DFT results

Calculations on the Ni2GeSi(010) surface (space group P21/m, #11) (d_slab = 3.4 Å) with GGA-PBE (remark: doubtful) yield a mean density of states in a window of roughly ±0.2 eV centred on E_F of 0.318 states/eV per atom.

With r²SCAN, we obtain for the rh-In2O3(0001) surface (d_slab = 4.9 Å) a theoretical min. direct gap of 1.635 eV. When bulk In2O3 (Ia-3) is measured, the optical gap is 3.7 eV.

With HSE, we obtain for HfZrO4 (space group I-4m2, #119) a theoretical band gap E_g of 5.77 eV.

Calculations on NaLi3Ta4O12 (space group R32, #155) with SevenNet-0 (machine-learned potential) (remark: doubtful: the cell and its end members may not have kept one structure) yield an E_mix (ref. LiTaO3 and NaTaO3, both R-3c) of 9.253 meV atom⁻¹.

With GGA-PBE, we obtain for a neutral Cd interstitial in Cd3S2Se (space group P3m1) (36-atom cell, from the pure elements) a formation energy E_f of 1.83 eV.

With LDA, we obtain for the (100) surface of GaAlP2 (space group Pmn21) (7.7 Å film) a surface energy per unit area of 0.93 J/m².

With PET-OMat-S (machine-learned potential), we obtain for Sc3B5As4P4 (space group Pm, #6) a formation energy from the elements of -0.31 eV per atom.

With r²SCAN, we obtain for a gallium-on-silicon substitution (Ga_Si) (site 4 of 6) in Sn2Ge3Si3 (space group P1, #1) (sublattice concentration 1/12) a mean density of states in a window of roughly ±0.4 eV centred on E_F of 0.108 states/eV per atom.

Calculations on the In2PSb(11-20) surface (space group R3m, #160) (d_slab = 8.8 Å) with GGA-PBE yield a theoretical min. direct gap of 1.082 eV.

Calculations on the Ruddlesden–Popper LiLaTiO4(100) surface (d_slab = 5.6 Å) with GGA-PBE yield a surface energy per unit area of 0.90 J/m².

Calculations on the MgCO3(110) surface (space group Pnma, #62) (d_slab = 9.4 Å) with HSE yield a theoretical band gap E_g of 5.85 eV.

With PET-OMat-S (machine-learned potential), we obtain for HfWN2 (space group P-6m2, #187) a lowest zone-centre optic mode frequency (negative when imaginary) of 126.7 cm⁻¹.

Calculations on WPO5 (space group P4/nmm, #129) with GGA-PBE (remark: doubtful: it includes the strain energy of another functional's geometry) yield a formation energy from the elements of -2.02 eV per atom.

With GGA-PBEsol, we obtain for MgCdZn6O8 (space group Imm2) a formation energy from the elements of -1.60 eV per atom.

With GGA-PBEsol, we obtain for the NaHfGa8(010) surface (space group C2/m, #12) (d_slab = 9.0 Å) a mean NN distance of 2.689 Å, a film thickness measured between the outermost atomic centers of 7.643 Å and a shortest interatomic contact of 2.596 Å.

Calculations on NaY2CuS4 (space group Cmcm, #63) with GGA-PBE yield a hole effective mass (harmonic mean over directions) of 0.677 m0.